Calculated properties

With r2SCAN+rVV10, we obtain for the band of the O-H stretch of OH bonded to Ga (2 modes per cell) at the reacting site before the step Ga-O-H* + HfCl4 → Ga-O-HfCl3* + HCl (earlier: GaMe3 binds at O-H and loses Me as CH4, then H2O replaces the grafted group's Me with OH, releasing CH4 (twice)) on alpha-cristobalite SiO2 (101) surface carrying 4.9 × 10¹⁴ single silanols/cm² (1.6 nm² cell) (remark: such values missed their lab check in r2SCAN+rVV10) a harmonic wavenumber of the band's lowest mode of 3814 cm-1, a harmonic wavenumber of the band's highest mode of 3830 cm-1, a harmonic wavenumber (as seen by a field normal to the surface) of 3824 cm-1 and a harmonic wavenumber (as seen by a field parallel to the surface) of 3819 cm-1. With r2SCAN+rVV10, we obtain for an m-ZrO2 (-111) slab in vacuum (P21/c, 6 cation layers) (bare, doped with 1 Hf for Zr per 44 Å² cell, dopants in the middle layers) (remark: not checked against measurements; the k-mesh can miss a band edge) an ionisation energy (face with the higher vacuum level) of 6.85 eV, an ionisation energy (face with the lower vacuum level) of 6.82 eV, an electron affinity (face with the higher vacuum level) of 2.93 eV, an electron affinity (face with the lower vacuum level) of 2.91 eV and a computed band gap (counting any surface states) of 3.92 eV. With HSE06 on r2SCAN geometries, we obtain for an O atom (bonded to 3 Ga; 1.56 Å from the defect) at an O vacancy holding two H (charge +2; as one H on metal and a hydroxyl; the missing O was bonded to 3 Ga; nearest metals Ga at 1.8 Å, Ga at 1.8 Å, Ga at 2.5 Å, Ga at 3.3 Å and Ga at 3.4 Å) in amorphous ternary oxide containing gallium and zinc in a mole ratio of 5 to 1 (remark: such values missed their lab check; a learned potential made the glass; the sign means little, as η is near 1) a quadrupole coupling C_Q of ¹⁷O of 3.79 MHz. With rev-vdW-DF2 with HSE06 band edges, we obtain for a palladium interstitial (Pd_i) in rhombohedral ordered PbZr0.5Ti0.5O3 in R3m, No. 160 (with the pure elements as reservoirs) (remark: a lower state may be missing; not checked against measurements) a formation energy with Fermi level in mid gap of 2.49 eV and a most stable charge with Fermi level in mid gap of 2 e.